Computed values

Compound	Space group	Functional	Remark	ΔH_mix relative to Al3As2Sb (I-4m2) and Al3P2Sb (I-4m2) [meV/atom]
Al3AsPSb	C2221	PBE0	doubtful: it includes the strain energy of another functional's geometry	0.504